Computed values

Ti<sub>3</sub>Ru<sub>3</sub>C<sub>4</sub> (P3m1) / DFT-r2SCAN / ΔH<sub>f</sub>: -0.09 eV atom⁻¹
La<sub>2</sub>Pt<sub>4</sub>InPb<sub>3</sub> (P-4m2), same cell size and shape as La<sub>2</sub>Pt<sub>4</sub>InSn<sub>3</sub> / DFT-PBEsol / reflectivity R(λ = 589 nm): 52.78 % / 589 nm refractive index: 2.396 / imaginary refractive index (589 nm): 2.961 / 193 nm refractive index: 1.612 / imaginary refractive index (193 nm): 2.018
CaSe<sub>2</sub> (Pnnm) / DFT-HSE06 / average volume per atom: 29.3 Å³ per atom
TiSnPtSe<sub>6</sub> (P3m1), +2% [1-100] uniaxial strain / rev-vdW-DF2 / average volume per atom: 23.2 Å³ per atom
Ti<sub>2</sub>RuNi<sub>2</sub>Al<sub>5</sub> (P4/mmm) / N12 (remark: doubtful: it includes the strain energy of another functional's geometry) / ΔH<sub>f</sub>: -0.58 eV atom⁻¹
BeZnTe<sub>2</sub> (P-4m2), +0.75% isotropic strain within the (001) plane / HSE06@PBE / calculated VBM–CBM gap: 2.46 eV
ZrTi3O8 (Pm), +2.4% uniaxial strain along [010] / SG4 / calculated VBM–CBM gap: 2.53 eV
Pb<sub>4</sub>SnSe<sub>3</sub>Te<sub>2</sub> (R3m), -0.75% isotropic strain within the (11-20) plane / DFT-PBEsol / average volume per atom: 29.6 Å³ per atom
WMoPd4 (P4/mmm) / DFT-PBEsol / average volume per atom: 14.7 Å³ per atom
Pt<sub>2</sub>Ni<sub>3</sub>Pb<sub>4</sub> (P3m1), same cell size and shape as Pt<sub>2</sub>Ni<sub>3</sub>Sn<sub>4</sub> / DFT-PBEsol / calculated VBM–CBM gap: 0.00 eV
YInSe<sub>3</sub> (R3m) / rev-vdW-DF2 (remark: without LO-TO splitting) / ω<sub>max</sub>(Γ): 235 cm^-1
SrCoNiP<sub>2</sub> (F222), F222-type ordering / SCAN+rVV10 / N(E) within ~0.4 eV of E<sub>F</sub>: 0.563 states/eV per atom / spin polarisation in the vicinity of the Fermi level: 2.05 % / maximum site-projected spin moment: 0.987 μB
MoSi2C3 (Cmc21) / DFT-r2SCAN / average volume per atom: 11.2 Å³ per atom
K4HgP2 (R-3m), -0.5% biaxial strain in the (11-20) plane / DFT-r2SCAN / m<sub>e</sub>*: 0.31 mₑ
ordered In<sub>1.5</sub>Al<sub>0.5</sub>NSb (Cm) / PET-MAD-S 1.6 (machine-learned potential) / average volume per atom: 22.1 Å³ per atom
Ba<sub>2</sub>IrAu (R3m) / TM (remark: doubtful: it includes the strain energy of another functional's geometry) / ΔH<sub>f</sub>: -0.15 eV atom⁻¹